First-principles data

BiSb5Se3Te6, free-standing 2D crystal by revPBE+D3(BJ) => IP 4.93 eV